DFT (LDA) predicts that ordered Hf0.5Ti0.5Si (Pmc21, orthorhombic) has an electronic density of states near the Fermi level (within about 0.2 eV) of 0.286 states/eV per atom. DFT-PBEsol gives FeCoB2 (Pmc21) (-3.6% biaxial strain in the (001) plane) an electronic density of states near the Fermi level (within about 0.2 eV) of 0.542 states/eV per atom, a spin polarisation of the electronic states near the Fermi level of -56.63 %, a maximum site-projected spin moment of 1.072 Bohr magnetons and a mean biaxial stress (tension positive) of -19.07 GPa. DFT-PBE predicts that Mg6AlSn (P-6m2) (+2.25% biaxial strain in the (11-20) plane) has an electronic density of states near the Fermi level (within about 0.2 eV) of 0.392 states/eV per atom, a strain energy of 5.038 meV per atom and a mean biaxial stress (tension positive) of 1.573 GPa. DFT-PBE gives Sc2ZrAs2Se2 (Pmmm) (-2% biaxial strain in the (001) plane) an electronic density of states near the Fermi level (within about 0.2 eV) of 0.370 states/eV per atom. DFT (LDA) gives SbNbSe4 (P-6m2, hexagonal) an electronic density of states near the Fermi level (within about 0.2 eV) of 0.715 states/eV per atom. DFT-PBEsol gives MnCo2Fe3 (P-3m1, trigonal) (-1% isotropic strain within the (10-10) plane) (remark: doubtful) an electronic density of states near the Fermi level (within about 0.2 eV) of 0.947 states/eV per atom and a spin polarisation of the electronic states near the Fermi level of 35.40 %. GFN1-xTB (tight binding) predicts that NbWS3Se (P3m1) (remark: doubtful: it relaxed to a cell whose proportions differ from the given one's by over 8%) has an electronic density of states near the Fermi level (within about 0.2 eV) of 0.771 states/eV per atom, a c11 of 152.2 GPa, a c12 of 34.19 GPa, a c13 of 14.17 GPa, a c33 of 107.3 GPa and a c44 of -0.42 GPa. DFT-PBE gives MoN (P63/mmc, hexagonal) (+3% shear deformation between [11-20] and [1-100]) an electronic density of states near the Fermi level (within about 0.2 eV) of 0.397 states/eV per atom, a strain energy of 5.900 meV per atom and a stress in shear of 6.019 GPa. DFT-PBE predicts that Al5CuW2 (P4/mmm, tetragonal) (+1.6% uniaxial strain parallel to [100]) has an electronic density of states near the Fermi level (within about 0.2 eV) of 0.124 states/eV per atom, a strain energy of 2.019 meV per atom and a uniaxial stress σ (positive in tension) of 2.734 GPa. DFT (LDA) gives ordered Sn0.6Ge0.4 (R-3m, rhombohedral) an electronic density of states near the Fermi level (within about 0.2 eV) of 0.495 states/eV per atom. DFT-PBE predicts that MnRu3 (P63/mmc) has an electronic density of states near the Fermi level (within about 0.2 eV) of 0.932 states/eV per atom. TPSS predicts that Sn2Cu3Ni3 (Pmm2, orthorhombic) ((001) in-plane biaxial strain of +1%, no out-of-plane cell relaxation) has an electronic density of states near the Fermi level (within about 0.2 eV) of 0.549 states/eV per atom. DFT-PBEsol predicts that L12 SnMg3 has an electronic density of states near the Fermi level (within about 0.2 eV) of 0.396 states/eV per atom and an average Fermi velocity of 9.645 10⁵ m/s. DFT (LDA) gives FeLaTe3 (Pm-3m, cubic) an electronic density of states near the Fermi level (within about 0.2 eV) of 1.398 states/eV per atom, a spin polarisation of the electronic states near the Fermi level of -61.71 % and a maximum site-projected spin moment of 1.827 Bohr magnetons. DFT-PBE predicts that InBSb2 (R3m, rhombohedral) has an electronic density of states near the Fermi level (within about 0.2 eV) of 0.202 states/eV per atom. DFT-r2SCAN gives AlBSb2 (R3m) (+1.5% biaxial strain in the (0001) plane) (remark: doubtful: the average over energy may be far from the value at the Fermi level itself, and can even change the other way) an electronic density of states near the Fermi level (within about 0.2 eV) of 0.022 states/eV per atom. DFT-PBEsol gives WP2 (C2/m) (+1% biaxial strain in the (010) plane, other dimensions held) an electronic density of states near the Fermi level (within about 0.2 eV) of 0.283 states/eV per atom, a strain energy of 4.987 meV per atom and a mean biaxial stress (tension positive) of 5.420 GPa. DFT-PBEsol predicts that LaPt5 (P6/mmm) (+3% biaxial strain in the (0001) plane) has an electronic density of states near the Fermi level (within about 0.2 eV) of 0.686 states/eV per atom, a strain energy of 32.49 meV per atom and a mean biaxial stress (tension positive) of 8.762 GPa. WC gives ordered In0.75Ga0.25Se (Cmmm, orthorhombic) an electronic density of states near the Fermi level (within about 0.2 eV) of 0.378 states/eV per atom. DFT-PBE predicts that Sm (P63/mmc, hexagonal) has an electronic density of states near the Fermi level (within about 0.2 eV) of 7.018 states/eV per atom, an average Fermi velocity of 0.691 10⁵ m/s, a spin polarisation of the electronic states near the Fermi level of 82.29 % and a maximum site-projected spin moment of 5.716 Bohr magnetons. In the lab, Sm (phase not stated) shows an ordered moment of 0.15 μB (for Sm, cubic sites, total moment (4f plus conduction), form factor extrapolated to zero angle, neutron diffraction). DFT (LDA) predicts that HfSTe (P-6m2, hexagonal) has an electronic density of states near the Fermi level (within about 0.2 eV) of 0.527 states/eV per atom. WC predicts that CuNi3Co4 (Pmmm, orthorhombic) has an electronic density of states near the Fermi level (within about 0.2 eV) of 1.146 states/eV per atom, a spin polarisation of the electronic states near the Fermi level of -72.85 % and a maximum site-projected spin moment of 1.615 Bohr magnetons. DFT-PBEsol predicts that TaBaS3 (P63/mmc, hexagonal) (at the lattice parameters of BaVS3) has an electronic density of states near the Fermi level (within about 0.2 eV) of 0.283 states/eV per atom. TPSS predicts that HfSi4C3Ge2 (I-4m2, tetragonal) (-2% uniaxial strain parallel to [001]) has an electronic density of states near the Fermi level (within about 0.2 eV) of 0.278 states/eV per atom.